an N vacancy near the interface of SiO2 on Si3N4 (6.2 Å into the amorphous Si3N4 from interface 2, at a site bonded to 3 Si) was studied in r2SCAN (remark: one site in one model; shallow levels aren't counted; a nearby site is lower; a lower state of another sort isn't counted), where its stable charge state at the a-Si3N4 VBM equals 1 e and its stable charge state with the Fermi level at the conduction band minimum of a-Si3N4 equals -3 e.